{"formula": "amorphous indium gallium zinc oxide with an atomic ratio of In:Ga:Zn = 1:3:6", "case": "Ga atom (bonded to 4 O at 1.82 to 1.90 Å), quenched structure 8, no defects", "xc": "LAK on r²SCAN geometries", "remark": "such values missed their lab check; a learned potential made the glass", "⁷¹Ga quadrupolar coupling constant C_Q [MHz]": 10.7}
{"formula": "the reaction Si3H8* → SiH3SiH2SiH2* + H* on Si-terminated PtSi(011) (axes b < a < c) precovered with 6.3 Cl per nm²", "case": "1.58 nm² cell", "xc": "RPBE//rev-vdW-DF2", "remark": "the surface itself rearranges; it binds differently on the clean surface", "ETS(covered) − ETS(clean), both relative to the gas phase [eV]": 1.34}